- bixbyite indium sesquioxide (space group Ia-3), complex formed by the O self-interstitial and a substitutional Hf impurity at the In site, charge 0, spin 1/2, on the In site with 6 O at a mean 2.19 Å, about C1 symmetry, nucleus: In with 6 O at 2.10 to 2.23 Å, 2.1 Å from the atom with the most spin: PBEsol on HSE06 geometries (remark: this charge is never the stable one) quadrupole coupling eQVzz/h of ¹¹⁵In 182 MHz, net spin on the atom (in its Voronoi cell) -0.003 electrons